First-principles data

| crystal | space group | theory | result |
|---|---|---|---|
| Ba2O6TiZr | Amm2 | GGA-PBEsol | a-axis lattice constant 8.082 Å; b-axis length 5.834 Å; c 5.866 Å; volumetric mass density 6.120 g/cm3; average distance from each atom to its closest neighbor 2.125 Å; mean interatomic distance between zirconium and its 6 nearest neighbouring atoms 2.081 Å |
| zirconium titanate | P21 | GGA-PBE | shortest interatomic distance 1.866 Å |